Simulation summary

When CaPdSb (P-6m2) is calculated with DFT-r2SCAN, the interband ε$_2$ at 3 eV is 10 and the interband ε$_2$ at 5 eV is 5.9.

We ran DFT-r2SCAN on HfPdAl (P-62c) and found that its interband ε$_2$ at 0.5 eV is 33, its interband ε$_2$ at 0.75 eV is 40, its interband ε$_2$ at 1 eV is 32, its interband ε$_2$ at 1.25 eV is 31, its interband ε$_2$ at 1.5 eV is 31 and its interband ε$_2$ at 2 eV is 26.

We ran DFT-r2SCAN on SrNbIr (P4/nmm) and found that its interband ε$_2$ at 3 eV is 12 and its interband ε$_2$ at 5 eV is 8.9.

We ran DFT-r2SCAN on Nb$_2$Pd$_3$Pt$_4$ (C2/m) and found that its interband ε$_2$ at 0.5 eV is 71, its interband ε$_2$ at 0.75 eV is 45, its interband ε$_2$ at 1 eV is 36, its interband ε$_2$ at 1.25 eV is 37, its interband ε$_2$ at 1.5 eV is 34 and its interband ε$_2$ at 2 eV is 30.

When Ba$_2$CaPd$_4$Ge$_3$ (P-4m2) is calculated with DFT-r2SCAN, the interband ε$_2$ at 3 eV is 9.2 and the interband ε$_2$ at 5 eV is 5.6.

When PrPdCd (P-62m) is calculated with DFT-r2SCAN, the interband ε$_2$ at 3 eV is 12 and the interband ε$_2$ at 5 eV is 6.4.

When Sc2AgGa3 (P3m1) is calculated with DFT-r2SCAN, the interband ε$_2$ at 0.5 eV is 9.2, the interband ε$_2$ at 0.75 eV is 20, the interband ε$_2$ at 1 eV is 24, the interband ε$_2$ at 1.25 eV is 32, the interband ε$_2$ at 1.5 eV is 32 and the interband ε$_2$ at 2 eV is 25.

When Y$_2$PdGe$_3$ (Fmmm) is calculated with DFT-r2SCAN, the interband ε$_2$ at 3 eV is 16 and the interband ε$_2$ at 5 eV is 8.4.

When VSe2 (C2/m) is calculated with r²SCAN+rVV10, the interband ε$_2$ at 3 eV is 7.9 and the interband ε$_2$ at 5 eV is 7.5.

When NbPd9Sb2 (P4/mmm) is calculated with DFT-r2SCAN, the interband ε$_2$ at 3 eV is 17 and the interband ε$_2$ at 5 eV is 7.1.

When Ba$_3$Pd$_4$Si$_4$ (Immm) is calculated with DFT-r2SCAN, the interband ε$_2$ at 3 eV is 6.1 and the interband ε$_2$ at 5 eV is 5.6.

We ran DFT-r2SCAN on Hf4SiAs (P4/mcc) and found that its interband ε$_2$ at 3 eV is 16 and its interband ε$_2$ at 5 eV is 9.7.